Compound & Symmetry & Functional & Remark & Result \\
\hline
orthorhombic Na2AlI3 & Immm & DFT (LDA) & - & effective mass of electrons 0.29 m_0 \\
monoclinic Ba2SrAl2As4 & C2/m & r²SCAN+D3(BJ)-ATM & - & volume 27.9 A^3/atom \\
tetragonal MgSc2Ni & P4/mmm & DFT-HSE06 & - & average DOS within approximately ±0.2 eV of the Fermi level 0.553 states/eV per atom; avg. Fermi velocity vF 5.547 10⁵ m/s; polycrystalline shear modulus in the Voigt-Reuss-Hill approximation 37.07 GPa; VRH Young's modulus 93.94 GPa; elastic stiffness coefficient c11 147.8 GPa; elastic stiffness coefficient c12 28.06 GPa \\
monoclinic SrZrP2O8 & C2/m & MACE-MPA-0+D3(BJ) (machine-learned potential) & without LO-TO splitting & highest Γ-point phonon frequency 1146 cm^-1 \\